DFT results

With HSE, we obtain for SbSiN [Pca21] a computed direct gap E_g^dir of 0.43 eV and a computed E_g (with SOC) of 0.33 eV.
Calculations on Hf2(BO4)(AsO4) [I-4] with r²SCAN yield a theoretical density of 8.36 g cm⁻³, an energy above the lowest-energy combination of other phases of 148 meV atom⁻¹ and a cohesive energy of 6.40 eV per atom.
With r2SCAN+rVV10, we obtain for NaNbSeS [P63mc] a G-modulus of 51 GPa and an E of 127 GPa.
Calculations on Rb2NaNbF6 [I4/mmm] with HSE yield a computed direct gap E_g^dir of 2.26 eV.
Calculations on H2Si2C2O [P-3m1] with r²SCAN yield a ΔH_f of -0.81 eV per atom.
Calculations on the (010) surface of GaSe2 [P-1] with r²SCAN (remark: on (010), nearest to Ga and Se) yield a ΔE‡_diss from H2(g) (r²SCAN) of 1.07 eV, a DFT-r2SCAN energy of side-by-side H2 dissociation products of 0.94 eV and a r2SCAN transition-state energy for H2 dissociation of 1.07 eV.
Calculations on SrAg2GeS4 [Ama2] with HSE06+D3 yield an atomic volume of 21.2 Å³/atom.
With r²SCAN, we obtain for K2(NO2)(NO3) [Pmc21] a net spin moment of 0.00 Bohr magnetons per atom.
As measured, CdAs2 (I4122) has an electronic permittivity of 10 (high-frequency reflectivity). With r²SCAN, we obtain for CdAs2 [I4122] a high-frequency dielectric constant ε_∞ (r2SCAN) of 12.44.
With r²SCAN, we obtain for ordered CsCuTe0.5S0.5 [Pmmn] a theoretical density of 4.27 g cm⁻³ and a cohesive energy of 3.14 eV per atom.
Calculations on ordered Ga0.75Al1.25O3 [R3] with r²SCAN yield a bulk modulus B_0 of 247 GPa.
Calculations on the (110) surface of antiperovskite Ca3BiN [Pm-3m] with r²SCAN yield an ionization potential of 2.00 eV.
Calculations on MgZr12InC6Te4 [P-6] with a learned potential, on a structure that the potential relaxed and DFT didn't yield an equilibrium volume V_0 from ML force field relaxation only (no DFT relaxation) of 17.84 Å³/atom, an energy of formation ΔE_f from a machine-learned interatomic potential at the geometry optimized with that potential rather than DFT of -0.938 eV per atom and a ΔE_MLIP vs. competing phases (MLIP-relaxed, not DFT-relaxed) of 40 meV atom⁻¹.
With r²SCAN, we obtain for CoRuAlSi [Pmma] a G-modulus of 116 GPa and an E of 298 GPa.
Calculations on Cs2SnTeSe2(11-1) [C2/m] with r²SCAN yield an ionization potential of 4.55 eV.
With the study of a defect (r2SCAN+rVV10, against HSE06's band edges), we obtain for a hydrogen interstitial defect (H_i) in TaI2Cl2 [Immm] an E_f(H_i⁺, E_F = E_VBM) of 0.61 eV and a defect formation energy (DFE) with E_F at the center of the band gap, under defect-favoring growth conditions of 1.61 eV.
Calculations on Sr3Ca3CuNi4O15 [C2] with r²SCAN yield a theoretical density of 4.98 g cm⁻³, an energy above the lowest-energy combination of other phases of 31 meV atom⁻¹ and a cohesive energy of 4.98 eV per atom.
Calculations on Sc2NiGe6(111) [C2/m] (no spin) with r2SCAN+rVV10 yield a WF of 4.51 eV.
Calculations on TiCuAl2(111) [P4/mmm] with learned potential, on a structure that it relaxed and DFT didn't yield an E_ads of CO (MLIP energy and geometry, no DFT relaxation) of -1.35 eV.
Calculations on Na2ZnSbI [P4/nmm] with r²SCAN yield an atomic volume of 27.8 Å³/atom.
Calculations on Ag2MgSiSe3S [Cm] with G0W0@r2SCAN (with r2SCAN's spin-orbit coupling added) yield a computed minimum direct band gap (G0W0+SOC) of 2.23 eV and a computed G0W0+SOC direct–fundamental gap difference of 0.04 eV.
Calculations on LiCuSi2B12 [Cc] with r²SCAN yield an atomic volume of 8.8 Å³/atom.
Calculations on a neutral oxygen vacancy (Vac_O) in columbite-type NiV2O6 with r2SCAN+U yield a ΔM_tot per vacancy of -2 μ_B.
With RPBE, we obtain for LaNiIrAs2(112) [P4/nmm] (remark: on (112), C next to Ir and La, O to La and Ni) an activation barrier E_a for dissociating gaseous CO2 on the surface, calculated with the RPBE functional of 0.52 eV, a DFT-RPBE CO2 dissociation barrier relative to the adsorbed molecule of 1.26 eV and a RPBE transition-state energy for CO2 dissociation of 0.52 eV.
With r2SCAN+rVV10, we obtain for Ir7As5Te2Se9 [P1] a theoretical density of 10.21 g cm⁻³, an energy above the lowest-energy combination of other phases of 37 meV atom⁻¹ and a cohesive energy of 4.74 eV per atom.
With r²SCAN, we obtain for Ti3Mo4PtB8 [Pmmm] a G-modulus of 181 GPa and an E of 448 GPa.
Calculations on La2HfTe4Se [Pnma] with r2SCAN+rVV10 yield a computed VBM–CBM gap of 0.73 eV.
With r²SCAN, we obtain for Mn7Al6B28 [P6/m] a computed VBM–CBM gap of 0.00 eV.
With r2SCAN+rVV10, we obtain for AgMgBeAlTe4 [Pc] a theoretical density of 4.89 g cm⁻³, an energy above the lowest-energy combination of other phases of 19 meV atom⁻¹ and a cohesive energy of 3.38 eV per atom.
Calculations on V11S20 [C2/m] with r²SCAN yield a theoretical density of 2.82 g cm⁻³, an energy above the lowest-energy combination of other phases of 45 meV atom⁻¹, a cohesive energy of 4.63 eV per atom and a DOS at the Fermi level of 0.24 per eV per atom.
Calculations on Tm2Pt [Pnma] with r²SCAN (remark: 4f moments left out) yield a net spin moment of 0.00 Bohr magnetons per atom.
Calculations on Ba7CuFe8As16O44 [Pm] with HSE yield a ΔH_f of -1.78 eV per atom.